r2SCAN meta-GGA gives ordered Zn0.75Cd0.25 in No. 221 a ρ of 7.877 g cm⁻³, a mean nearest-neighbor separation of 2.844 Å, an a of 4.022 Å and a mean Zn-site bond distance (CN = 12) of 2.844 Å.
PET-OMat-S (machine-learned potential) predicts that GeSi8C in No. 160 has a volume per atom of 18.6 Å^3/atom.
TM gives Pb4SSeTe2 in No. 156 a heat of formation of -0.27 eV atom⁻¹.
r2SCAN meta-GGA gives Cu2BaGeS4 in No. 152 (P = 1 GPa) (remark: without LO-TO splitting) a highest-frequency Γ mode without LO–TO splitting of 396 1/cm.